## interstitial H atom near the interface of Al₀.₂₅Ga₀.₇₅N strained in-plane to GaN(0001), interface 1: Ga-face GaN(0001)/Al₀.₂₅Ga₀.₇₅N, 2.7 Å into GaN, coordination: 1 N (q = +1), 3 Ga (q = -1)
TASK results
remark: one site in one model; its depth differs with its charge; the same calculation in HSE06 missed its lab check
transition level above valence band of GaN (+1/-1): 2.44 eV

## reaction Ti(HN(CH3)2)(N(CH3)2)(NH2)* → Ti(N(CH3)2)(NH2)* + HN(CH3)2* on N/Ti-terminated TiN(100)
optB88-vdW//rev-vdW-DF2 results
remark: this method puts whole depositions too far uphill
reaction energy (each species adsorbed separately): -0.04 eV